* hexagonal ZrLiSi (space group P-6m2, No. 187): DFT (r2SCAN) mass density 4.337 g/cc, average nearest-neighbor distance 2.570 Å, length of lattice vector a 4.171 Å, unit-cell edge length c 3.209 Å, average distance from the Li site to its 3 nearest neighbors 2.408 Å
* tetragonal TiAu4 (space group I4/m, No. 87), ε_biax = +2.4% in the (110) plane: AM05 volume per atom 16.9 Å3/atom
* SrAu2PdGe (space group Imm2): r2SCAN+SOC volume per atom 20.9 Å3/atom
* Sc2Hf3N4 (space group P-3m1): PET-OMAD-S (machine-learned potential) bulk modulus B 195 GPa
* TiPt4Al (space group Cmmm), +1% biaxial strain in the (001) plane: hybrid DFT (HSE06) calculated electronic band gap 0.00 eV
* tetragonal TlPd5As (space group P4/mmm, No. 123): DFT (r2SCAN) volume per atom 16.5 Å3/atom
* monoclinic PbTiO3 (lead(II) titanate) (space group P2_1/m, No. 11): LC-ωPBE calculated electronic band gap 9.06 eV
* tetragonal Mg2CuAu4 (space group I4/mmm, No. 139): DFT (PBEsol) min. optical phonon freq. at Γ (imag. as negative) 25.35 cm-1, basal-plane resistivity due to electron-phonon scattering at 300 K 6.186 μΩ·cm, phonon-limited resistivity along the c axis at 300 K 7.899 μΩ·cm, EPC constant λ 0.245, mean free path of electrons at 300 K 22.71 nm
* rhombohedral NaAgF2 (space group R-3m, No. 166): DFT (PBEsol) (remark: without LO-TO splitting) highest phonon wavenumber at q = 0 (without LO–TO splitting) 469 cm-1
* triclinic Rb2SiSe3 (space group P-1, No. 2): DFT (PBEsol) static dielectric constant ε0 8.3
* orthorhombic Sr2HfSe4 (space group Pbam, No. 55): DFT (PBEsol) me* 0.46 m_0
* trigonal NbWMoO9 (space group P3m1, No. 156): hybrid DFT (HSE06) formation enthalpy -1.97 eV per atom